We ran r²SCAN on ordered CdS0.25Se0.25Te0.5 in No. 160 (remark: without LO-TO splitting) and found that its ω_max(Γ) is 267 cm^-1.

When Sc3Ru2Al in No. 123 is calculated with GGA-PBEsol, the elastic modulus C33 is 155.6 GPa, the elastic modulus C44 is 59.12 GPa, the Poisson's ratio (Hill) is 0.293, the polycrystalline longitudinal sound velocity is 5.770 km s⁻¹, the transverse acoustic velocity vT in polycrystalline form is 3.120 km s⁻¹ and the Debye temperature from elastic constants is 403.5 K.

We ran GGA-PBEsol on V2Nb2CN in No. 156 (remark: without LO-TO splitting) and found that its ω_max(Γ) is 661 cm^-1.

When Ta4CoSi in No. 97 is calculated with MACE-MPA-0 (machine-learned potential), the isotropic shear modulus μ (Hill approximation) is 93.15 GPa, the E_VRH is 247.8 GPa, the elastic modulus C11 is 401.8 GPa, the elastic modulus C12 is 212.8 GPa, the elastic modulus C13 is 173.1 GPa and the elastic modulus C33 is 300.3 GPa.

We ran LDA on HfRhBi in No. 216 and found that its directionally averaged hole effective mass (harmonic mean) is 0.245 mₑ, its isotropic shear modulus μ (Hill approximation) is 57.69 GPa, its E_VRH is 153.6 GPa, its elastic modulus C11 is 230.5 GPa and its elastic modulus C12 is 111.5 GPa.

We ran HSEsol on PtNiGeSi in No. 25 and found that its theoretical bandgap is 0.00 eV.

We ran MGGAC on ordered Ga0.75Al0.25P0.5Sb0.5 in No. 35 (remark: doubtful) and found that its effective mass of electrons is 0.19 mₑ.

We ran HSE on CuAu2In4 in No. 166 and found that its theoretical bandgap is 0.00 eV.

When SrCa2PbTeSe3 in Pm is calculated with GGA-PBEsol, the average volume per atom is 28.7 Å3/atom.

We ran r²SCAN on TaNb2Au6Pb3 in No. 65 (at the lattice parameters of TaNb2Au6Ga3) and found that its lowest ω_opt(Γ) (< 0 if imaginary) is 65.67 cm^-1.

We ran B1WC on SrBiSbSnO6 in R3 (remark: doubtful: it includes the strain energy of another functional's geometry) and found that its enthalpy of mixing ΔH_mix from the R3 end members SrBi2SnO6 and SrSb2SnO6 is 32.58 meV per atom.

We ran r2SCAN-L on ZnAu in No. 166 (SL with (m, n) = (1, 1)) and found that its density of states within about 0.4 eV of the Fermi energy is 0.300 states/eV per atom.

We ran optB88-vdW on CdGeAs2 in No. 5 and found that its theoretical bandgap is 0.00 eV. Measurements on CdGeAs2 (I-42d) find a band gap of 0.53 eV.

When ScPtPd2 in No. 123 (at 5 GPa) is calculated with r2SCAN+SOC, the density of states within about 0.2 eV of the Fermi energy is 0.656 states/eV per atom and the ⟨vF⟩ is 3.886 10⁵ m/s.

We ran r2SCAN+D3(BJ) on AlGa2SbO7 in Cm and found that its ε∞ (isotropic average) is 3.634 and its directionally averaged long-wavelength refractive index is 1.906.

When K2Li2ZrTe4 in No. 21 is calculated with LDA, the average volume per atom is 31.3 Å3/atom.